{"formula": "Br6K2LiSb", "sg": "No. 148", "xc": "r²SCAN+rVV10", "number of electrons in occupied 3p states per K atom": 6.0, "potassium 3p band centre (filled states only, valence band top at zero) [eV]": -12.70, "number of electrons in occupied 5s states per Sb atom": 2.0, "antimony 5s band centre (filled states only, valence band top at zero) [eV]": -7.46, "number of electrons in occupied 5p states per Sb atom": 2.1, "number of electrons in occupied 4p states per Br atom": 5.5}